| formula | functional | remark | nearest-neighbor Pd distance at the step foot [angstrom] | Bader partial charge at the base of the step [e] | Hirshfeld spin moment, absolute value, at the step's foot [Bohr magnetons] |
|---|---|---|---|---|---|
| single Nb adatom at a type-A step edge (square microfacet) of Pd(111) | DFT (PBEsol) | the adatom is metastable, as it's lower once it enters or rearranges the surface | 2.40 | 1.29 | 0.00 |